First-principles data

Calculations on a pair made of a Ga vacancy and a S dopant on an As site in GaAs (net spin 2 μB at charge 0 and 1 μB at charge -1) with r²SCAN (remark: the spin is unsure; depends on the cell's size; such values missed their lab check) yield an effective phonon energy (charge 0, along the 0/-1 configuration coordinate) of 8 meV, a relaxation energy (charge -1, from the geometry of charge 0) of 0.07 eV, a Huang Rhys factor (charge -1, from the geometry of charge 0) of 4.7, an effective phonon energy (charge -1, along the 0/-1 configuration coordinate) of 12 meV and an emission width at 0 K (electron capture at charge 0) of 0.09 eV. Calculations on Sn on Ga's site next to Zn on Ga's site in InGaZnO4 (space group P2/m) (with its cations ordered, net spin 1 μB at charge +1 and 0 μB at charge 0) with HSE06 (remark: such values missed their lab check) yield an effective phonon energy (charge +1, along the +1/0 configuration coordinate) of 23 meV, a relaxation energy (charge 0, from the geometry of charge +1) of 1.12 eV, a Huang Rhys factor (charge 0, from the geometry of charge +1) of 33, an effective phonon energy (charge 0, along the +1/0 configuration coordinate) of 30 meV and an emission width at 0 K (electron capture at charge +1) of 0.50 eV. Calculations on an Y dopant on a Zr site in monoclinic ZrO2 (net spin 2 μB at charge +1 and 1 μB at charge 0, in a metastable form at charge +1) with HISS (remark: the same atoms are lower as another defect; such values missed their lab check) yield an effective phonon energy (charge +1, along the +1/0 configuration coordinate) of 35 meV, a relaxation energy (charge 0, from the geometry of charge +1) of 1.43 eV, a Huang Rhys factor (charge 0, from the geometry of charge +1) of 34, an effective phonon energy (charge 0, along the +1/0 configuration coordinate) of 38 meV and an emission width at 0 K (electron capture at charge +1) of 0.60 eV. With r²SCAN, we obtain for a Sr dopant on a Ga site in beta-Ga2O3 (space group C2/m) (on the Ga site with 6 O neighbours at a mean 2.00 Å, net spin 1 μB at charge 0 and 0 μB at charge -1) (remark: the same atoms are lower as another defect; such values missed their lab check) an effective phonon energy (charge 0, along the 0/-1 configuration coordinate) of 22 meV, a relaxation energy (charge -1, from the geometry of charge 0) of 1.03 eV, a Huang Rhys factor (charge -1, from the geometry of charge 0) of 25, an effective phonon energy (charge -1, along the 0/-1 configuration coordinate) of 35 meV and an emission width at 0 K (electron capture at charge 0) of 0.59 eV. With r²SCAN, we obtain for S on O's site in HfZrO4 (space group Pc) (on the O site with 2 Hf + 1 Zr neighbours at a mean 2.11 Å, net spin 0 μB at charge +4 and 1 μB at charge +3, in a metastable form at charge +4) (remark: it has rearranged away from the named sites; one charge is never the lowest (negative U); such values missed their lab check) an effective phonon energy (charge +4, along the +4/+3 configuration coordinate) of 46 meV, a relaxation energy (charge +3, from the geometry of charge +4) of 1.77 eV, a Huang Rhys factor (charge +3, from the geometry of charge +4) of 54, an effective phonon energy (charge +3, along the +4/+3 configuration coordinate) of 29 meV and an emission width at 0 K (electron capture at charge +4) of 0.56 eV.